[r2SCAN] an extra Cl atom in amorphous Ti35Al15N50, in one cell, at the most stable site, with nearby atoms Ti 2.39, Ti 2.47, Ti 2.52, Al 2.71, N 2.72, Ti 2.90, Ti 2.95 Å away (remark: a most stable site has a host atom moved to another place, and a lower one may have been missed; a learned potential made the glass): lowest of the three normal-mode frequencies of chlorine in a rigid host = 238 cm-1, median of the three chlorine vibration frequencies in the frozen-host approximation = 286 cm-1, chlorine vibrational wavenumber in the fixed host (highest of three modes) = 310 cm-1
[rev-vdW-DF2] atomic Cl on the ferromagnetic Ni(111) surface, 2.1 Cl atoms/nm², most stable site: lowest of the three Cl normal-mode frequencies in a rigid host = 133 cm-1, frequency ν of the second stiffest of the three localized Cl modes with the host held fixed = 137 cm-1, ν_max(Cl) (highest of 3 modes, fixed host) = 233 cm-1
[rev-vdW-DF2] Cl* on Al-terminated Al3Ti(110), 1.4 Cl atoms/nm², most stable site: lowest of the three Cl normal-mode frequencies in a rigid host = 54 cm-1, frequency ν of the second stiffest of the three localized Cl modes with the host held fixed = 84 cm-1, ν_max(Cl) (highest of 3 modes, fixed host) = 218 cm-1